Simulation summary

optB88-vdW//rev-vdW-DF2 gives CN on TiN(100) with mixed N/Ti termination (lateral cell area: 1.07 nm²) (remark: not checked against measurements) a Ē_f per adsorbate (θ = 0.9 nm⁻², zero of energy: CH4(g), NH3(g), H2(g)) of 2.10 eV, a Ē_f per adsorbate (θ = 1.9 nm⁻², zero of energy: CH4(g), NH3(g), H2(g)) of 2.18 eV, a Ē_f per adsorbate (θ = 2.8 nm⁻², zero of energy: CH4(g), NH3(g), H2(g)) of 2.26 eV, a Ē_f per adsorbate (θ = 3.7 nm⁻², zero of energy: CH4(g), NH3(g), H2(g)) of 2.33 eV, a Ē_f per adsorbate (θ = 4.7 nm⁻², zero of energy: CH4(g), NH3(g), H2(g)) of 2.40 eV and a Ē_f per adsorbate (θ = 5.6 nm⁻², zero of energy: CH4(g), NH3(g), H2(g)) of 2.46 eV.
RPBE//rev-vdW-DF2 gives CH3O on IrAl(110) with mixed Al/Ir termination (lateral cell area: 1.02 nm²) (remark: not checked against measurements; the surface itself rearranges) a Ē_f per adsorbate (θ = 6.8 nm⁻², zero of energy: CH4(g), H2O(g), H2(g)) of 1.29 eV, a Ē_f per adsorbate (θ = 7.8 nm⁻², zero of energy: CH4(g), H2O(g), H2(g)) of 1.35 eV, a Ē_f per adsorbate (θ = 8.8 nm⁻², zero of energy: CH4(g), H2O(g), H2(g)) of 1.35 eV, a Ē_f per adsorbate (θ = 9.8 nm⁻², zero of energy: CH4(g), H2O(g), H2(g)) of 1.57 eV and a Ē_f per adsorbate (θ = 11.7 nm⁻², zero of energy: CH4(g), H2O(g), H2(g)) of 1.77 eV.
optB88-vdW//rev-vdW-DF2 gives the Si-terminated (021) surface of C49-TiSi2 (indexed with a < c < b) with a layer of adsorbed Ti atoms (lateral cell area: 1.36 nm²) (remark: not checked against measurements; lies above a mixture of thinner and denser layers in rev-vdW-DF2) a mean formation energy per adsorbate at 8.8 per nm², against Ti(s) of -0.01 eV.
RPBE//rev-vdW-DF2 gives an adlayer of acac on Si-terminated NiSi2(111) (1.54 nm² cell, acac: acetylacetonate) (remark: not checked against measurements) a Ē_f per adsorbate (θ = 0.7 nm⁻², zero of energy: CH4(g), H2O(g), H2(g)) of 5.87 eV, a Ē_f per adsorbate (θ = 1.3 nm⁻², zero of energy: CH4(g), H2O(g), H2(g)) of 5.92 eV, a Ē_f per adsorbate (θ = 2.0 nm⁻², zero of energy: CH4(g), H2O(g), H2(g)) of 5.97 eV, a Ē_f per adsorbate (θ = 2.6 nm⁻², zero of energy: CH4(g), H2O(g), H2(g)) of 6.10 eV, a Ē_f per adsorbate (θ = 4.6 nm⁻², zero of energy: CH4(g), H2O(g), H2(g)) of 6.68 eV and a Ē_f per adsorbate (θ = 5.2 nm⁻², zero of energy: CH4(g), H2O(g), H2(g)) of 7.11 eV.
r2SCAN+rVV10//rev-vdW-DF2 gives an adsorbed layer of CHC on Si-terminated CoSi2(111) (lateral cell area: 1.12 nm²) (remark: not checked against measurements; the surface itself rearranges; at best metastable in rev-vdW-DF2; may be far too high, as forms that rebuild the surface were set aside) an adsorbate formation energy averaged over the layer, 13.5 nm⁻², with chemical potentials set by CH4(g) and H2(g) of 4.24 eV.
r2SCAN+rVV10//rev-vdW-DF2 predicts that BH adsorbed on Mo(111) (lateral cell area: 1.2 nm²) has an adsorbate formation energy averaged over the layer, 0.8 nm⁻², with chemical potentials set by BH3(g) and H2(g) of -1.95 eV, an adsorbate formation energy averaged over the layer, 5.8 nm⁻², with chemical potentials set by BH3(g) and H2(g) of -2.40 eV, an adsorbate formation energy averaged over the layer, 8.3 nm⁻², with chemical potentials set by BH3(g) and H2(g) of -2.36 eV, an adsorbate formation energy averaged over the layer, 11.6 nm⁻², with chemical potentials set by BH3(g) and H2(g) of -2.29 eV, an adsorbate formation energy averaged over the layer, 14.1 nm⁻², with chemical potentials set by BH3(g) and H2(g) of -2.11 eV and an adsorbate formation energy averaged over the layer, 17.5 nm⁻², with chemical potentials set by BH3(g) and H2(g) of -1.95 eV.
rev-vdW-DF2 gives Al(CH3) adsorbed on Rh(211) (lateral cell area: 1.07 nm²) (remark: not checked against measurements) an E_f per adsorbate at 10.3 nm⁻² (average, referenced to Al(s), CH4(g) and H2(g)) of -1.31 eV and an E_f per adsorbate at 11.2 nm⁻² (average, referenced to Al(s), CH4(g) and H2(g)) of -1.13 eV.
optB88-vdW//rev-vdW-DF2 gives SiF adsorbed on Pt(111) (lateral cell area: 1.29 nm²) (remark: the surface itself rearranges) a Ē_f per adsorbate (θ = 7.0 nm⁻², zero of energy: HF(g), SiH4(g), H2(g)) of -3.17 eV.
optB88-vdW//rev-vdW-DF2 gives an adsorbed layer of CHC on Al-terminated Al3Ta(110) (lateral cell area: 1.4 nm²) (remark: not checked against measurements; the surface itself rearranges; may be far too high, as forms that rebuild the surface were set aside) an adsorbate formation energy averaged over the layer, 10.8 nm⁻², with chemical potentials set by CH4(g) and H2(g) of 3.51 eV.
optB88-vdW//rev-vdW-DF2 predicts that an adlayer of acac on Ru(10-11) (0.93 nm² cell, acac: acetylacetonate) (remark: not checked against measurements) has a Ē_f per adsorbate (θ = 1.1 nm⁻², zero of energy: CH4(g), H2O(g), H2(g)) of 2.97 eV, a Ē_f per adsorbate (θ = 2.2 nm⁻², zero of energy: CH4(g), H2O(g), H2(g)) of 3.17 eV, a Ē_f per adsorbate (θ = 3.2 nm⁻², zero of energy: CH4(g), H2O(g), H2(g)) of 3.61 eV and a Ē_f per adsorbate (θ = 4.3 nm⁻², zero of energy: CH4(g), H2O(g), H2(g)) of 4.21 eV.
r2SCAN+rVV10//rev-vdW-DF2 gives Cl-covered TaSi2(10-12) surface with Si termination (atomic Cl adlayer) (lateral cell area: 1.53 nm²) (remark: not checked against measurements; the surface itself rearranges; may be far too high, as forms that rebuild the surface were set aside) a ΔE_f per adsorbate at 10.5 nm^-2 vs. Cl2(g), mean of -1.98 eV.
optB88-vdW//rev-vdW-DF2 gives a layer of CN adsorbed on the silicon-terminated (10-11) face of hexagonal-phase MoSi2 (lateral cell area: 1.07 nm²) (remark: not checked against measurements; the surface itself rearranges) a Ē_f per adsorbate (θ = 0.9 nm⁻², zero of energy: CH4(g), NH3(g), H2(g)) of 1.79 eV, a Ē_f per adsorbate (θ = 3.7 nm⁻², zero of energy: CH4(g), NH3(g), H2(g)) of 2.07 eV, a Ē_f per adsorbate (θ = 5.6 nm⁻², zero of energy: CH4(g), NH3(g), H2(g)) of 2.18 eV, a Ē_f per adsorbate (θ = 7.5 nm⁻², zero of energy: CH4(g), NH3(g), H2(g)) of 2.20 eV and a Ē_f per adsorbate (θ = 8.4 nm⁻², zero of energy: CH4(g), NH3(g), H2(g)) of 2.21 eV.
RPBE//rev-vdW-DF2 gives an adlayer of CH3CH(CH2)CH3 on Al-terminated RuAl(100) (1.07 nm² cell) (remark: not checked against measurements; a forced packing, past saturation) an adsorbate formation energy averaged over the layer, 6.5 nm⁻², with chemical potentials set by CH4(g) and H2(g) of 4.87 eV and an adsorbate formation energy averaged over the layer, 8.4 nm⁻², with chemical potentials set by CH4(g) and H2(g) of 7.15 eV.
RPBE//rev-vdW-DF2 predicts that an adlayer of Cp on Si-terminated PtSi(011) (axes b < a < c) (lateral cell area: 1.58 nm²) (remark: not checked against measurements) has an adsorbate formation energy averaged over the layer, 5.1 nm⁻², with chemical potentials set by CH4(g) and H2(g) of 6.76 eV.
RPBE//rev-vdW-DF2 predicts that CH3O on CoAl(110) with mixed Al/Co termination (lateral cell area: 0.91 nm²) (remark: not checked against measurements) has a Ē_f per adsorbate (θ = 1.1 nm⁻², zero of energy: CH4(g), H2O(g), H2(g)) of 0.90 eV, a Ē_f per adsorbate (θ = 2.2 nm⁻², zero of energy: CH4(g), H2O(g), H2(g)) of 0.87 eV, a Ē_f per adsorbate (θ = 4.4 nm⁻², zero of energy: CH4(g), H2O(g), H2(g)) of 0.91 eV, a Ē_f per adsorbate (θ = 6.6 nm⁻², zero of energy: CH4(g), H2O(g), H2(g)) of 1.04 eV, a Ē_f per adsorbate (θ = 7.7 nm⁻², zero of energy: CH4(g), H2O(g), H2(g)) of 1.13 eV and a Ē_f per adsorbate (θ = 8.8 nm⁻², zero of energy: CH4(g), H2O(g), H2(g)) of 1.23 eV.
r2SCAN+rVV10//rev-vdW-DF2 predicts that an adlayer of atomic F on Ir(111) (1.03 nm² cell) has a ΔE_f per adsorbate at 13.6 nm^-2 vs. F2(g), mean of -2.61 eV, a ΔE_f per adsorbate at 15.5 nm^-2 vs. F2(g), mean of -2.61 eV and a ΔE_f per adsorbate at 17.4 nm^-2 vs. F2(g), mean of -2.26 eV.
RPBE//rev-vdW-DF2 gives a C2H5C5H4 overlayer on Ni–Si-terminated NiSi(111) (lateral cell area: 1.16 nm²) (remark: not checked against measurements) an adsorbate formation energy averaged over the layer, 0.9 nm⁻², with chemical potentials set by CH4(g) and H2(g) of 7.43 eV, an adsorbate formation energy averaged over the layer, 1.7 nm⁻², with chemical potentials set by CH4(g) and H2(g) of 7.49 eV, an adsorbate formation energy averaged over the layer, 2.6 nm⁻², with chemical potentials set by CH4(g) and H2(g) of 7.55 eV, an adsorbate formation energy averaged over the layer, 3.5 nm⁻², with chemical potentials set by CH4(g) and H2(g) of 8.17 eV and an adsorbate formation energy averaged over the layer, 4.3 nm⁻², with chemical potentials set by CH4(g) and H2(g) of 8.75 eV.
RPBE//rev-vdW-DF2 predicts that an adlayer of ZrCp on Si-terminated ZrSi2(021) (axes c < a < b) (lateral cell area: 1.53 nm²) (remark: not checked against measurements; lies above a mixture of thinner and denser layers in rev-vdW-DF2) has an E_f per adsorbate at 4.6 nm⁻² (average, referenced to Zr(s), CH4(g) and H2(g)) of 5.58 eV.
r2SCAN+rVV10//rev-vdW-DF2 predicts that an adlayer of CH3O on Al-terminated θ-CuAl2(001) (1.46 nm² cell) (remark: not checked against measurements) has a Ē_f per adsorbate (θ = 0.7 nm⁻², zero of energy: CH4(g), H2O(g), H2(g)) of -0.57 eV and a Ē_f per adsorbate (θ = 2.7 nm⁻², zero of energy: CH4(g), H2O(g), H2(g)) of -0.47 eV.
rev-vdW-DF2 predicts that an adsorbed CH3C layer on the Si-terminated (210) surface of TiSi (lattice constants b < c < a) (lateral cell area: 0.97 nm²) (remark: not checked against measurements) has an adsorbate formation energy averaged over the layer, 7.2 nm⁻², with chemical potentials set by CH4(g) and H2(g) of 1.99 eV and an adsorbate formation energy averaged over the layer, 8.2 nm⁻², with chemical potentials set by CH4(g) and H2(g) of 2.04 eV.
r2SCAN+rVV10//rev-vdW-DF2 gives the OH adlayer on the Sc/Si-terminated ScSi(010) surface (c < a < b) (lateral cell area: 1.16 nm²) (remark: not checked against measurements; lies above a mixture of thinner and denser layers in rev-vdW-DF2) an adsorbate formation energy averaged over the layer, 5.2 nm⁻², with chemical potentials set by H2O(g) and H2(g) of -1.77 eV.
r2SCAN+rVV10//rev-vdW-DF2 gives nitrogen adatom layer on the RhAl(110) surface exposing both aluminum and rhodium (lateral cell area: 1.01 nm²) (remark: not checked against measurements; the surface itself rearranges) a ΔE_f per adsorbate at 5.9 nm^-2 vs. N2(g), mean of 0.12 eV, a ΔE_f per adsorbate at 7.9 nm^-2 vs. N2(g), mean of 0.22 eV, a ΔE_f per adsorbate at 9.9 nm^-2 vs. N2(g), mean of 0.26 eV and a ΔE_f per adsorbate at 11.9 nm^-2 vs. N2(g), mean of 0.33 eV.
optB88-vdW//rev-vdW-DF2 gives atomic O overlayer on the Si-terminated (112) plane of WSi2 with tetragonal crystal structure (lateral cell area: 1.24 nm²) (remark: not checked against measurements) a ΔE_f per adsorbate at 0.8 nm^-2 vs. O2(g), mean of -3.46 eV.
optB88-vdW//rev-vdW-DF2 gives NH2 on CoSi(100) with mixed Co/Si termination (lateral cell area: 1.17 nm²) (remark: not checked against measurements) an adsorbate formation energy averaged over the layer, 0.9 nm⁻², with chemical potentials set by NH3(g) and H2(g) of -0.96 eV, an adsorbate formation energy averaged over the layer, 3.4 nm⁻², with chemical potentials set by NH3(g) and H2(g) of -0.86 eV, an adsorbate formation energy averaged over the layer, 5.1 nm⁻², with chemical potentials set by NH3(g) and H2(g) of -0.78 eV and an adsorbate formation energy averaged over the layer, 6.8 nm⁻², with chemical potentials set by NH3(g) and H2(g) of -0.60 eV.
RPBE//rev-vdW-DF2 gives NH2 overlayer on CsCl-structured RuSi(110) with both Ru and Si exposed (lateral cell area: 0.97 nm²) (remark: not checked against measurements) an adsorbate formation energy averaged over the layer, 14.4 nm⁻², with chemical potentials set by NH3(g) and H2(g) of 0.92 eV.
optB88-vdW//rev-vdW-DF2 predicts that NH2-covered Si-terminated IrSi(011) (cell axes b < a < c) (lateral cell area: 1.57 nm²) (remark: not checked against measurements; the surface itself rearranges; may be far too high, as forms that rebuild the surface were set aside) has an adsorbate formation energy averaged over the layer, 14.6 nm⁻², with chemical potentials set by NH3(g) and H2(g) of -0.05 eV.
r2SCAN+rVV10//rev-vdW-DF2 predicts that Si-terminated MnP-type RhSi(011) with an adlayer of CHC (axes b < a < c) (lateral cell area: 1.58 nm²) (remark: not checked against measurements) has an adsorbate formation energy averaged over the layer, 0.6 nm⁻², with chemical potentials set by CH4(g) and H2(g) of 3.56 eV, an adsorbate formation energy averaged over the layer, 2.5 nm⁻², with chemical potentials set by CH4(g) and H2(g) of 3.57 eV, an adsorbate formation energy averaged over the layer, 3.2 nm⁻², with chemical potentials set by CH4(g) and H2(g) of 3.74 eV, an adsorbate formation energy averaged over the layer, 8.8 nm⁻², with chemical potentials set by CH4(g) and H2(g) of 4.24 eV and an adsorbate formation energy averaged over the layer, 10.1 nm⁻², with chemical potentials set by CH4(g) and H2(g) of 4.30 eV.
rev-vdW-DF2 predicts that an atomic Co adlayer on cobalt (0001) (lateral cell area: 0.85 nm²) (remark: not checked against measurements; lies above a mixture of thinner and denser layers in rev-vdW-DF2) has a mean formation energy per adsorbate at 4.7 per nm², against Co(s) of 0.74 eV, a mean formation energy per adsorbate at 7.1 per nm², against Co(s) of 0.60 eV, a mean formation energy per adsorbate at 9.4 per nm², against Co(s) of 0.47 eV, a mean formation energy per adsorbate at 11.8 per nm², against Co(s) of 0.40 eV, a mean formation energy per adsorbate at 14.1 per nm², against Co(s) of 0.27 eV and a mean formation energy per adsorbate at 16.5 per nm², against Co(s) of 0.17 eV.
RPBE//rev-vdW-DF2 predicts that an adlayer of atomic O on Al/Ni-terminated NiAl(110) (0.94 nm² cell) (remark: not checked against measurements) has a ΔE_f per adsorbate at 1.1 nm^-2 vs. O2(g), mean of -2.71 eV, a ΔE_f per adsorbate at 4.3 nm^-2 vs. O2(g), mean of -3.02 eV and a ΔE_f per adsorbate at 8.5 nm^-2 vs. O2(g), mean of -3.03 eV.
rev-vdW-DF2 predicts that O-covered NbSi2(10-12) surface with Si termination (atomic O adlayer) (lateral cell area: 1.53 nm²) (remark: not checked against measurements; the surface itself rearranges; may be far too high, as forms that rebuild the surface were set aside) has a ΔE_f per adsorbate at 18.2 nm^-2 vs. O2(g), mean of -3.65 eV and a ΔE_f per adsorbate at 20.9 nm^-2 vs. O2(g), mean of -3.58 eV.
r2SCAN+rVV10//rev-vdW-DF2 gives an adlayer of atomic Mo on Mo/N-terminated β-Mo2N(001) (1.08 nm² cell) (remark: not checked against measurements; the surface itself rearranges; at best metastable in rev-vdW-DF2; lies above a mixture of thinner and denser layers in rev-vdW-DF2) a mean formation energy per adsorbate at 9.3 per nm², against Mo(s) of 1.04 eV.
r2SCAN+rVV10//rev-vdW-DF2 gives O-covered Mo5Si3(110) surface with Si termination (atomic O adlayer) (lateral cell area: 1.01 nm²) (remark: not checked against measurements) a ΔE_f per adsorbate at 1.0 nm^-2 vs. O2(g), mean of -3.71 eV, a ΔE_f per adsorbate at 4.0 nm^-2 vs. O2(g), mean of -3.69 eV, a ΔE_f per adsorbate at 6.0 nm^-2 vs. O2(g), mean of -3.76 eV, a ΔE_f per adsorbate at 8.0 nm^-2 vs. O2(g), mean of -3.71 eV and a ΔE_f per adsorbate at 9.9 nm^-2 vs. O2(g), mean of -3.66 eV.